Calculated properties

An O atom (bonded to 2 Ga and 1 Zn; 3.42 Å from the defect) at interstitial H (charge +1; as a hydroxyl; nearest metals Ga at 2.3 Å, Zn at 2.5 Å, Zn at 2.7 Å, In at 2.8 Å and In at 3.5 Å) in amorphous InGaZnO$_{4}$ cooled from the melt at 270 K/ps was studied in DFT-r2SCAN (remark: not checked against measurements; a learned potential made the glass; includes a lasting rearrangement of the glass; without the cell's charged background, about 0.2 eV higher per unit of positive charge; with the core hole its sign may differ), where its initial-state O 1s core-level binding energy shift relative to the O average in the defect-free film equals 0.47 eV and its initial-state O 1s core-level binding energy shift relative to the same atom in the defect-free structure equals 0.06 eV.